Calculations on B1 Cl2 Zr2 in #164 with r2SCAN+D4 yield a theoretical band gap of 0.00 eV. Calculations on Cs1 Na1 Pd1 Sb2 in #63 with HSE06 hybrid DFT yield a theoretical band gap of 1.06 eV.